First-principles data

compound	symmetry	functional	remark	energy of mixing from Pb4Se3Te and Pb4S3Te in the Cmmm structure [meV/atom]
Pb4Se2STe	Cmmm	DFT-LDA	doubtful: the cell and its end members may not have kept one structure	-8.173